Within r2SCAN+rVV10, Ge-substituted Pca2₁ Hf₀.₂₅Zr₀.₇₅O₂, 3.12% of cation sites (σ = 0, Zr₂₄Hf₇GeO₆₄ SQS (one configuration), homogeneous P reversal through P4_2/nmc) (remark: this method missed its lab check; real films switch at far lower fields) is found to have an intrinsic coercive field from the path's steepest slope (forward) of 9.8 MV/cm and an intrinsic coercive field from the path's steepest slope (backward) of 9.0 MV/cm. Within DFT (r2SCAN), interstitial oxygen near the interface between amorphous Al₂O₃ and the underlying amorphous In₃GaZn₂O₈ (3.6 Å into the amorphous Al2O3 from interface 1, bonded to 1 Al + 1 In + 1 O at charge +1, bonded to 3 Al at charge -2) (remark: one site in one model; not converged with the cell's size; the same calculation in HSE06 missed its lab check) is found to have an effective correlation energy U (charge -1) of 0.16 eV. An O vacancy (charge 0; 1.9 Å into the amorphous Al2O3 from the interface; nearest its centre are Al at 1.7 Å, Al at 1.7 Å and Al at 2.0 Å) in a stack of a-Al₂O₃/β-Ga₂O₃(2̄01) was studied in PBEsol on HSE06 geometries (remark: atoms' shifts narrowly missed their lab check; one small model of the interface; the glass has partly ordered), where its initial-state Al 2p binding-energy shift caused by the defect (one atom 3.4 Å from the defect's centre) equals -0.01 eV, its initial-state Al 2p binding-energy shift caused by the defect (one atom 3.5 Å from the defect's centre) equals 0.02 eV, its initial-state Al 2p binding-energy shift caused by the defect (one atom 3.6 Å from the defect's centre) equals -0.08 eV and its initial-state O 1s binding-energy shift caused by the defect (one atom 3.7 Å from the defect's centre) equals 0.04 eV. the sublimation MoSF4(s) → MoSF4(g) (chain structure, space group Pca21, 24 formula units per primitive cell) was studied in rev-vdW-DF2 (remark: this method missed its lab check on differences between like compounds; the volume may be wrong, to judge by measurements; this functional's sublimation energies depend on the pseudopotentials), where its static sublimation energy (no vibrations) equals 64.5 kJ/mol and its sublimation enthalpy at 298 K (estimated as the static energy minus 2RT) equals 59.6 kJ/mol. missing O atom with 2 H atoms added, near the boundary of amorphous HfO₂ on amorphous SiO₂ (5.5 Å into the a-SiO₂ from interface 1) was studied in hybrid DFT (HSE06) (remark: one site in one model; this method missed its lab check), where its isotropic Si-29 hyperfine coupling of the atom with the most spin (charge state +1) equals -1024.1 MHz. gaseous MoCl5(py) (name: pentachloro(pyridine)molybdenum) was studied in binary-encounter-Bethe (BEB) theory on Hartree-Fock orbitals with an ωB97M-V threshold (remark: not checked against measurements; its ionization threshold is unsure), where its peak total electron-impact ionization cross section equals 30.1 Å² and its electron energy at the peak of the ionization cross section equals 75 eV. Within DFT (r2SCAN), Sb diffusion in bulk hcp Ru (remark: this method missed its lab check) is found to have an activation energy including any defect formation of 4.74 eV. an interface-adjacent H interstitial in the HfO₂/GaAs(110) heterostructure (6.2 Å into the GaAs from interface 2, the lower (110) face of GaAs against HfO2, bonded to 1 As + 1 Ga at charge +1, bonded to 1 Ga at charge -1, Fermi level at the VBM of GaAs, against H2 molecules) was studied in HISS (remark: one site in one model; not checked against measurements), where its formation energy (charge 0) equals 2.11 eV and its formation energy (charge -1) equals 2.68 eV. Within DFT (r2SCAN), the point defect As_Ta in orthorhombic strontium bismuth tantalate (Cmc2₁, #36) (remark: this charge state isn't settled) is found to have a distance from the As atom to its nearest neighbour, O (charge +2) of 1.80 Å and a displacement of the As atom from the lattice site (charge +2) of 0.21 Å. Within rev-vdW-DF2//r2SCAN+rVV10, the etch step H2O2(g) → H2O (near the surface, with no covalent bond to it) + O (on a further Si and a further Si), with the surface's Si-Si parted (the first reaction of H2O2 near the Si-Si dimer bond of (*Si)2(*SiH)SiH; biaxially strained by -2%) on Si(100)-(2×1), with one H on each dimer atom (1.14 nm² cell) (remark: r2SCAN+rVV10 missed its lab check on barriers; another bond may react more easily) is found to have an activation barrier (from the adsorbed state) of 0.56 eV, a transition-state energy (relative to the separated reactants) of 0.34 eV, a reverse barrier of 5.40 eV and an overall barrier (largest rise from any state to a later one) of 0.56 eV. Within RPBE on r2SCAN geometries, Ge diffusion by exchange with a vacancy in Ru₂Al₃ (I4/mmm, #139) (begun from Ge on an Ru site and an Ru vacancy, lowest pair configuration with Ge relocated to an Al site) (remark: the same calculation in r2SCAN missed its lab check; an upper bound) is found to have an activation energy of diffusion at a fixed vacancy concentration of 2.47 eV. Within DD-r2SCAN, the point defect Mn_Zr in baddeleyite (zirconia) (total magnetization (μB): 4 for q = -1, 5 for q = -2) (remark: such values missed their lab check) is found to have an emission width at 0 K (electron capture at charge -1) of 0.67 eV. Within DFT (r2SCAN), cleavage through a sheet of Cu on Ta sites in the (10-10) plane of TaN (P-6m2) (WC-type structure, 2.95 Cu per nm² or 1 per 4 primitive cells of the plane, neutral cell, cut between atomic planes 1.70 Å apart, with N outermost on one side and Ta on the other) (remark: r2SCAN probably overstates the clean faces' magnetism) is found to have a rigid separation energy (rigidly separated, far apart) of 4.986 J/m². Within binary-encounter-Bethe (BEB) theory on G0W0 levels//ωB97X-D3(BJ), gaseous C2F4 (name: tetrafluoroethylene) (remark: not checked against measurements) is found to have an electron energy at the peak of the ionization cross section of 114 eV. Mg-segregated Cu(111)/wz-AlN(0001) coincidence interface, Al-terminated (one solute atom per 0.72 nm², with AlN strained -2.2% and -2.2% to fit a 13:9 surface-cell match at 13.9° rotation) was studied in DFT (PBEsol) (remark: the same calculation in r2SCAN missed its lab check; an idealized interface, with no sites tried inside the AlN; the conductor would break within itself first; includes a transfer of charge that parted faces wouldn't have), where its Rice-Wang change in the work of separation per solute atom (negative if embrittling) (solute on the AlN fracture surface) equals -0.09 eV. Within r2SCAN + one-dimensional multiphonon theory with HSE06 coupling, the W_Hf-Hᵢ complex in monoclinic hafnium oxide (P2₁/c, #14) (total magnetization (μB): 0 for q = +3, 1 for q = +2) (remark: the pair isn't bound at some charges; other routes probably dominate; such values missed their lab check badly, and real capture can be far faster) is found to have a direct multiphonon capture cross-section at 300 K (electron capture at charge +3) of 1.7e-20 cm². Within r2SCAN on HSE06 geometries, the Ca_Ga-V_O complex in β-gallium oxide (charge +3, spin 1, on the Ga site with 4 O at a mean 1.84 Å and the O site with 3 Ga at a mean 1.91 Å, about C1 symmetry, nucleus: Ga with 4 O at 1.83 to 1.85 Å, 3.32 Å from the atom with the most spin) (remark: the isotropic part lacks core polarization; in a test radical the isotropic part was over 25% off the all-electron value) is found to have an isotropic ⁶⁹Ga hyperfine coupling a of -21.6 MHz and an axial ⁶⁹Ga hyperfine coupling b (A∥ = a + 2b) of 0.53 MHz. Interstitial Si in TiTaN2 (I41/amd) (an ordered alloy) was studied in RPBE on r2SCAN geometries (remark: not checked against measurements; it pushes an atom of N off its site), where its solution energy (against bulk Si) equals 7.64 eV. V on Ru's site in amorphous Ru70Ta30 (mean over sites) was studied in DFT (r2SCAN) (remark: not checked against measurements; a learned potential made the glass; sites were chosen for an easy hop of the host's atom), where its binding energy to a neighbouring Ru vacancy (positive if they attract) equals 0.10 eV and its barrier to hop into a neighbouring Ru vacancy equals 0.28 eV. HCl adsorbed on Si-terminated NbSi2(10-12) precovered with 13.7 F per nm² (1.53 nm² cell) was studied in r2SCAN+rVV10//rev-vdW-DF2 (remark: the same calculation in rev-vdW-DF2 missed its lab check on clean surfaces; the surface itself rearranges; may include a further rebuilding of the surface), where its adsorption energy (negative if bound) equals -0.31 eV and its change in adsorption energy from the clean surface (positive if weaker) equals -0.08 eV. the abstraction Si(OCH₃)₄(g) + OH(g) → Si(OCH₂)(OCH₃)₃(g) + H₂O(g) was studied in PBE0-D3(BJ)//ωB97X-D3(BJ), where its reaction enthalpy at 298 K equals -87.7 kJ/mol. Within TASK, an extra hydrogen atom in an interstitial position near the boundary between HfO₂/SiO₂ and the (001) face of Si₀.₇₅Ge₀.₂₅ strained to match silicon (0.6 Å into the Si0.75Ge0.25 from interface 1, the upper (001) face of Si0.75Ge0.25 against SiO2, bonded to 2 Si at charge +1, bonded to 1 Si at charge -1) (remark: one site in one model; its rebonding leaves an atom further out short of a bond; the same calculation in HSE06 missed its lab check) is found to have an effective correlation energy U (charge 0) of -0.42 eV. The C_O-N_O complex in corundum (alumina) (charge +1, C1 symmetry, atom: the defect's C, with 1 N, 3 Al and 1 O as neighbours) was studied in DFT (r2SCAN) (remark: the ground state's spin is unsure), where its single-atom (Einstein) wavenumber (stiffest axis, with all other atoms held) equals 963 cm-1, its single-atom (Einstein) wavenumber (middle axis, with all other atoms held) equals 651 cm-1 and its single-atom (Einstein) wavenumber (softest axis, with all other atoms held) equals 526 cm-1. Within hybrid DFT (HSE06), the Al_Si-S_O complex in alpha-quartz silica (charge +2, spin 1/2, about C1 symmetry, nucleus: S with 1 O at 1.58 Å and 1 Si at 2.35 Å, part of the defect and with the most spin) (remark: the sign means little, as η is near 1) is found to have a quadrupole coupling eQVzz/h of ³³S of -36.7 MHz and a field-gradient asymmetry η of 0.99.